Q: What does r²SCAN give for an O atom (bonded to 3 Ga; 3.17 Å from the defect) at interstitial H (charge -1; as H on metal; nearest metals Zn at 1.7 Å, In at 1.9 Å, Zn at 2.7 Å, In at 2.9 Å and Ga at 3.3 Å) in InGaZnO$_4$ (amorphous) (remark: not checked against measurements; a learned potential made the glass; usually not the lowest form at this charge; includes a lasting rearrangement of the glass; without the cell's charged background, about 0.2 eV higher per unit of positive charge; with the core hole its sign may differ)?
A: The O 1s BE shift (initial state only) vs. mean O BE of the defect-free film is -0.06 eV and the initial-state O 1s core-level binding energy shift relative to the same atom in the defect-free structure is -0.11 eV.